{"formula": "GeSi3", "sg": "P-4m2, #115", "case": "Y substitutional on Si, ordered alloy, Wyckoff 2g, site coordination 2 Si + 2 Ge, d_avg = 2.38 Å", "xc": "r2SCAN", "minimum Y–Ge interatomic distance in charge state +1 [Å]": 2.68, "off-center distance of the Y dopant, charge state +1 [Å]": 0.95, "minimum Y–Si interatomic distance in charge state 0 [Å]": 2.65, "off-center distance of the Y dopant, charge state 0 [Å]": 1.42, "minimum Y–Si interatomic distance in charge state -1 [Å]": 2.79, "off-center distance of the Y dopant, charge state -1 [Å]": 0.95}
{"formula": "zinc-blende GeSi", "case": "Y substitutional on Si", "xc": "r2SCAN", "minimum Y–Ge interatomic distance in charge state +1 [Å]": 2.69, "off-center distance of the Y dopant, charge state +1 [Å]": 1.06, "minimum Y–Ge interatomic distance in charge state 0 [Å]": 2.70, "off-center distance of the Y dopant, charge state 0 [Å]": 1.03, "minimum Y–Ge interatomic distance in charge state -1 [Å]": 2.73, "off-center distance of the Y dopant, charge state -1 [Å]": 1.06}